Calculated properties

Crystal, Symmetry, System, Functional, Remark, Result, experiment
rhombohedral ZnMgBa6O8, No. 155, -, PBEsol, -, lowest optical phonon frequency at Γ (imaginary shown as negative) 55.98 cm⁻¹, -
monoclinic Sc5LaO9, No. 8, -, r²SCAN, -, lowest optical phonon frequency at Γ (imaginary shown as negative) 96.64 cm⁻¹; direction-averaged optical dielectric constant 4.619; directionally averaged long-wavelength refractive index 2.149, -
La3AlC, Pm-3m, -, PBEsol, -, lowest optical phonon frequency at Γ (imaginary shown as negative) -97.93 cm⁻¹, -
MnRe3Ga4Si4, I4mm, -1.5% uniaxial strain along [110], PBEsol, -, lowest optical phonon frequency at Γ (imaginary shown as negative) 107.3 cm⁻¹, -
rhombohedral RuLaBa2O6, No. 148, uniaxially strained by -1% along [0001], PBEsol, not the ground state, lowest optical phonon frequency at Γ (imaginary shown as negative) 58.89 cm⁻¹, -
W, P6/mmm, -, EAM (force field), doubtful: it relaxed to a cell whose proportions differ from the given one's by over 8%, lowest optical phonon frequency at Γ (imaginary shown as negative) -75.77 cm⁻¹, -
tetragonal Ta2Si3C4Ge, No. 119, -4.5% (110) biaxial strain, r²SCAN, -, lowest optical phonon frequency at Γ (imaginary shown as negative) 32.35 cm⁻¹, -
zinc-blende ZnS, No. 216, under +1.5% shear between [110] and [001], PBEsol, -, lowest optical phonon frequency at Γ (imaginary shown as negative) 278.8 cm⁻¹; directionally averaged lattice thermal conductivity κ_L at room temperature 40.46 W/(m K); direction-averaged lattice contribution to the thermal conductivity at room temperature with every element isotopically pure 46.75 W/(m K), "unstrained ZnS (cubic, F-43m): thermal conductivity = 0.27 W/(cm K), or 27 W/(m K) (300 K)"
rock-salt CaO, Fm-3m, "+3% uniaxial strain along [110], other dimensions held", rigid-ion Morse (force field), -, lowest optical phonon frequency at Γ (imaginary shown as negative) 339.2 cm⁻¹, -
cubic Al8NiCu3, No. 221, constrained to the NiPt3Al8 lattice, HSE06, -, lowest optical phonon frequency at Γ (imaginary shown as negative) 146.7 cm⁻¹, -
trigonal Zn6IrCa2, No. 164, -, SevenNet-l3i5 (machine-learned potential), -, lowest optical phonon frequency at Γ (imaginary shown as negative) 69.90 cm⁻¹, -
orthorhombic Pb2Cs2I2Cl3Br, No. 38, under +3.6% shear between [100] and [001], PET-OMat-S (machine-learned potential), -, lowest optical phonon frequency at Γ (imaginary shown as negative) 19.68 cm⁻¹, -
tetragonal PbZnTi2, No. 123, constrained to the Ti2ZnGa lattice, PBEsol, -, lowest optical phonon frequency at Γ (imaginary shown as negative) 164.3 cm⁻¹, -
tetragonal FeTa5, No. 123, -, PET-OMat-S (machine-learned potential), -, lowest optical phonon frequency at Γ (imaginary shown as negative) 56.13 cm⁻¹, -
monoclinic GaAlIn2P2Sb2, No. 6, -, PET-OMat-S (machine-learned potential), -, lowest optical phonon frequency at Γ (imaginary shown as negative) 46.45 cm⁻¹, -
trigonal W3NbS2Se6, No. 156, -, r²SCAN+D3(BJ), -, lowest optical phonon frequency at Γ (imaginary shown as negative) 15.70 cm⁻¹, -
tetragonal Na2RbSbO4, No. 121, "+3% (001) biaxial strain, out-of-plane dimension fixed", PBEsol, -, lowest optical phonon frequency at Γ (imaginary shown as negative) 85.27 cm⁻¹; direction-averaged optical dielectric constant 2.863; directionally averaged long-wavelength refractive index 1.692; birefringence (n_e − n_o) 0.017, -
tetragonal dilithium peroxide, No. 136, -, AM05, -, lowest optical phonon frequency at Γ (imaginary shown as negative) 99.04 cm⁻¹, -
tetragonal ordered Sc0.6Al0.4N, No. 139, -, r²SCAN, -, lowest optical phonon frequency at Γ (imaginary shown as negative) 83.40 cm⁻¹, -
orthorhombic ordered HgS0.8Se0.2, No. 44, -, r²SCAN, -, lowest optical phonon frequency at Γ (imaginary shown as negative) 16.61 cm⁻¹, -
monoclinic Nb3TaP4O4, No. 8, -, r²SCAN, -, lowest optical phonon frequency at Γ (imaginary shown as negative) -72.48 cm⁻¹, -
orthorhombic AlIrS, No. 31, -, MACE-MPA-0 (machine-learned potential), -, lowest optical phonon frequency at Γ (imaginary shown as negative) 69.12 cm⁻¹, -
TiMo2V, F-43m, -, PBEsol, -, lowest optical phonon frequency at Γ (imaginary shown as negative) 209.4 cm⁻¹; electron-phonon coupling strength λ 0.617; electron MFP at room temperature 4.094 nm, -
tetragonal Co4Mn3Ge, No. 139, +0.8% (100) biaxial strain, PBEsol, -, lowest optical phonon frequency at Γ (imaginary shown as negative) 167.7 cm⁻¹, -